* CsCl-type RhIn: r2SCAN meta-GGA lattice parameter along the a axis 3.204 angstrom, volumetric mass density 10.99 g/cm3, average nearest-neighbor distance ⟨dNN⟩ 2.775 angstrom, mean Rh–neighbor distance (8 nearest neighbors) 2.775 angstrom; vs observed: a = 3.2 Å (CsCl type (B2))
* HgMnF6 [C2/m]: r2SCAN+D3(BJ) lattice parameter along the a axis 5.516 angstrom, length of lattice vector b 7.655 angstrom, c 4.769 angstrom, volumetric mass density 6.212 g/cm3, average nearest-neighbor distance ⟨dNN⟩ 1.867 angstrom, mean Mn–neighbor distance (6 nearest neighbors) 1.812 angstrom
* InGaB2As4 [P1], (010) surface, 9.2 Å film: HISS (remark: doubtful: it includes the strain energy of another functional's geometry) surface energy γ 0.61 J m-2
* HgSnSe(11-20) surface [P3m1], 10.3 Å thick film: DFT (PBEsol) theoretical minimum direct energy gap 0.525 eV
* RbMgIrCl6 [P312], Mg_{i}×, 27-atom simulation cell: HSE06+SOC theoretical width of the largest electronic gap close to EF 2.494 eV, theoretical energy gap between occupied and unoccupied states 2.494 eV
* HfPd3 [Pm-3m], Ti_{Hf}, 1-in-8 replacement: HSE06 hybrid DFT (remark: doubtful: the run may have ended in a false, metastable or unconverged electronic or spin state) substitution energy E_sub 0.90 eV
* Mn3Sn [P63/mmc], Lu substituting for Sn, 1 in 6: PBEsol+DMFT largest long-lived d-shell local moment in the paramagnetic state 2.172 Bohr magnetons, highest instantaneous on-site magnetic moment of the d electrons 2.767 Bohr magnetons
* Nb6Fe7 [R-3m]: HSE06 hybrid DFT N(E) within ~0.4 eV of EF 0.550 states/eV per atom, spin polarization near the Fermi level 39.57 %, largest single-site spin moment (m_max) 3.098 Bohr magnetons